Q: What does HSE06 give for intermetallic NbCoNiAl (F-43m)?
A: The calculated band-gap energy is 0.00 eV.

Q: What does DSH give for K2Na2SeTe (P4mm)?
A: The calculated band-gap energy is 3.59 eV.

Q: What does MN12-SX give for the sodium oxide NaO (Cmce)?
A: The calculated band-gap energy is 4.26 eV.

Q: What does PBEsol give for SbNO (P32)?
A: The calculated band-gap energy is 0.84 eV.

Q: What does r2SCAN give for the scandium zinc aluminum oxide ScZnAlO4 (R3m)?
A: The calculated band-gap energy is 3.81 eV.

Task: estimate the HSE06 result for Ba2Rh4Ge2AsP (Amm2).
Answer: calculated band-gap energy 0.00 eV

Q: What does LAK give for the tungsten aluminum carbide WAlC2 (P3m1)?
A: The calculated band-gap energy is 0.00 eV.

Task: estimate the AM05 result for Ta2Ti2GeSi (P4mm) (on the lattice of Ta2V2GeSi).
Answer: calculated band-gap energy 0.00 eV

Task: estimate the HSE06 result for ordered Nb0.75Ta0.25 (Fm-3m).
Answer: calculated band-gap energy 0.00 eV

Q: What does SOGGA11-X give for Be4TeO3 (Amm2)?
A: The calculated band-gap energy is 2.21 eV.

Task: estimate the r2SCAN+SOC result for intermetallic BaSrZn (P4/mmm) (lattice parameters set to BaCaZn values).
Answer: calculated band-gap energy 0.00 eV

Q: What does mBJ give for the lithium mercury bismuth fluoride LiHgBiF6 (P3) (uniaxially strained by +1% along [0001])?
A: The calculated band-gap energy is 5.21 eV.